First-principles data

## amorphous InGaZnO4 of low density (5.53 g/cm³), Zn atom (bonded to 4 O; 3.52 Å from the defect) at an O vacancy (charge +2; the missing O was bonded to 3 In and 1 Zn; nearest metals In at 2.2 Å, In at 2.4 Å, In at 2.8 Å, In at 3.3 Å and Zn at 3.5 Å)
r²SCAN results
remark: such values missed their lab check; a learned potential made the glass; includes a lasting rearrangement of the glass; the sign means little, as η is near 1
⁶⁷Zn quadrupole coupling constant (C_Q): -21.1 MHz
asymmetry parameter of the nuclear quadrupole interaction: 0.91